First-principles data

formula	method	result
CCHNC/Ni(111) adsorption system	rev-vdW-DF2	smallest bond length between C of the adsorbate and Ni of the surface 1.88 angstrom; intra-adsorbate C–C bond length 1.41 angstrom; C-H bond length of the adsorbed species 1.09 angstrom; longest intra-adsorbate C-N bond length 1.35 angstrom
Al/Ni-terminated NiAl(110) with adsorbed CH$_3$N(C)CH$_2$CH$_2$NCH$_3$	rev-vdW-DF2	smallest bond length between C of the adsorbate and Ni of the surface 1.92 angstrom; smallest bond length between C of the adsorbate and Al of the surface 2.25 angstrom; smallest bond length between N of the adsorbate and Al of the surface 1.94 angstrom; smallest bond length between N of the adsorbate and Ni of the surface 2.22 angstrom; longest intra-adsorbate C-N bond length 1.47 angstrom; intra-adsorbate C–C bond length 1.57 angstrom
CH$_3$CNCH$_2$ on Ni-terminated delta-Ni$_2$Si(100) (axes b < a < c)	rev-vdW-DF2	smallest bond length between C of the adsorbate and Ni of the surface 1.89 angstrom; smallest bond length between N of the adsorbate and Ni of the surface 1.89 angstrom; longest intra-adsorbate C-H bond length 1.10 angstrom; longest intra-adsorbate C-N bond length 1.36 angstrom; intra-adsorbate C–C bond length 1.50 angstrom